We ran r2SCAN meta-GGA on MnCo2GaC (P4/mmm) and found that its average net Bader charge per Mn atom is 0.72 e, its average net Bader charge per Co atom is 0.29 e, its average net Bader charge per Ga atom is 0.06 e and its average net Bader charge per C atom is -1.36 e.
When Sr2ZnCoO2S2 (P3m1) is calculated with r2SCAN meta-GGA, the average net Bader charge per Sr atom is 1.57 e, the average net Bader charge per Zn atom is 1.03 e, the average net Bader charge per Co atom is 0.99 e, the average net Bader charge per O atom is -1.39 e and the average net Bader charge per S atom is -1.18 e.
When C14H13IN2PdS (P-1) is calculated with r2SCAN+rVV10, the average net Bader charge per N atom is -0.58 e, the average net Bader charge per H atom is 0.06 e, the average net Bader charge per Pd atom is 0.45 e, the average net Bader charge per C atom is 0.02 e, the average net Bader charge per S atom is 0.10 e and the average net Bader charge per I atom is -0.43 e.
When Fe2Ta4N (Fd-3m) is calculated with r2SCAN meta-GGA, the average net Bader charge per Ta atom is 0.81 e, the average net Bader charge per Fe atom is -0.67 e and the average net Bader charge per N atom is -1.88 e.
We ran r2SCAN meta-GGA on Sn3Zn2Ca3 (Cmcm) and found that its average net Bader charge per Ca atom is 1.36 e, its average net Bader charge per Zn atom is -0.32 e and its average net Bader charge per Sn atom is -1.15 e.
When Fr2NaCoF6 (C2/m) is calculated with r2SCAN+U, the average net Bader charge per Fr atom is 0.94 e, the average net Bader charge per Na atom is 0.90 e, the average net Bader charge per Co atom is 1.97 e and the average net Bader charge per F atom is -0.79 e.
When K8Rh3O8 (C2/m) is calculated with r2SCAN meta-GGA, the average net Bader charge per K atom is 0.82 e, the average net Bader charge per Rh atom is 0.67 e and the average net Bader charge per O atom is -1.08 e.
When SnAg4La (F-43m) is calculated with r2SCAN meta-GGA, the average net Bader charge per La atom is 1.50 e, the average net Bader charge per Ag atom is -0.29 e and the average net Bader charge per Sn atom is -0.35 e.
We ran r2SCAN+U+rVV10 on (NH4)2FeF5·H2O (Pbcn) and found that its average net Bader charge per N atom is -1.19 e, its average net Bader charge per H atom is 0.55 e, its average net Bader charge per Fe atom is 2.12 e, its average net Bader charge per O atom is -1.31 e and its average net Bader charge per F atom is -0.78 e.
When TiIn2CaO6 (R3) is calculated with r2SCAN meta-GGA, the average net Bader charge per Ca atom is 1.59 e, the average net Bader charge per In atom is 1.95 e, the average net Bader charge per Ti atom is 2.35 e and the average net Bader charge per O atom is -1.31 e.
We ran r2SCAN meta-GGA on SrLa2Pd (Cmcm) and found that its average net Bader charge per Sr atom is 1.08 e, its average net Bader charge per La atom is 0.44 e and its average net Bader charge per Pd atom is -1.97 e.
We ran r2SCAN meta-GGA on Fe2CoPd3 (Cmmm) and found that its average net Bader charge per Fe atom is 0.65 e, its average net Bader charge per Co atom is 0.30 e and its average net Bader charge per Pd atom is -0.53 e.